DFT results

Formula  Symmetry  Case  Theory  Remark  Result
As3GeHf2  P-4m2  neutral As vacancy (V_As) (5-fold site), 24-atom supercell, referenced to the pure elements  LAK  doubtful: it includes the strain energy of another functional's geometry  ΔEf 1.9 eV
RbK2MoSe4  I-42m  -  DFT (PBEsol)  doubtful: the cell and its end members may not have kept one structure  ΔH_mix relative to K3MoSe4 (I-43m) and Rb3MoSe4 (I-43m) 0.569 meV per atom
(001)-oriented In3Mg8 surface  C2/m  11.1-Å-thick slab  DFT (PBEsol)  -  work function 3.5 eV
Al3AsPSb  C222_1  neutral Sb-on-P antisite (Sb_P), 24-atom supercell, referenced to the pure elements  LAK  doubtful: it includes the strain energy of another functional's geometry  ΔEf 1.6 eV
Ni3Ge  Pmmn  (100) surface, 8.1 Å film  DFT-LDA  -  work function 5.1 eV
Hf2NiSi2  C2/m  -  DFT (PBEsol)  -  B0 176 GPa
(110)-oriented zinc-blende BePo surface  F-43m  12.3-Å-thick slab  HSE06 hybrid DFT  -  E_vac − E_VBM 5.1 eV
Al4As3In2Sb3  P1  substitutional P impurity at the As site (P_As) (next to 3 Al and 1 In), 1-in-6 replacement  DFT (PBEsol)  -  calculated largest energy gap near the Fermi level 0.303 eV; calculated ε(lowest unoccupied) − ε(highest occupied) 0.303 eV
(110)-oriented NNb surface  I4_1md  6.1-Å-thick slab  DFT-LDA  -  EA 3.2 eV
AlCCrFe2  P4/mmm  substitutional Co impurity at the Fe site (Co_Fe), 1-in-12 replacement  r2SCAN+rVV10  -  density of states within about 0.4 eV of the Fermi energy 0.667 states/eV per atom; spin polarisation near the Fermi level -45.13 %; total spin moment per cell 31.18 Bohr magnetons; maximum spin magnetic moment on a single atom 2.111 Bohr magnetons
AsIn6P5  Pm  substitutional Te impurity at the P site (Te_P) (site 2 of 5), 1-in-10 replacement  r2SCAN meta-GGA  -  cell parameter a 7.423 Å; unit-cell parameter b 4.255 Å; unit cell dimension c 10.37 Å; average distance from the dopant site to its 4 nearest neighbors 2.878 Å; relative change in volume per atom 4.195 %
cubic Laves phase Al2La  -  neutral La vacancy (V_La), supercell of 24 atoms  BEEF-vdW  -  density of states within about 0.4 eV of the Fermi energy 0.578 states/eV per atom
BC4CuN4  P-43m  substitutional Co impurity at the Cu site (Co_Cu), 1-in-4 replacement  r2SCAN meta-GGA  -  substitution energy 0.7 eV
Be2CuGaTe4  I-42m  substitutional Zn impurity at the Ga site (Zn_Ga), 1-in-4 replacement  HSE06 hybrid DFT  doubtful: it includes the strain energy of another functional's geometry  substitution energy 0.6 eV
(110)-oriented Hf3MoRu2 surface  P4/mmm  11.4-Å-thick slab  r2SCAN meta-GGA  -  mean nearest-neighbor separation 2.754 Å; slab thickness between the outermost nuclei 9.128 Å; shortest interatomic contact 2.672 Å
ordered TiTa0.5Nb1.5  P-1  -  r2SCAN meta-GGA  -  volume per atom 18 Å³ per atom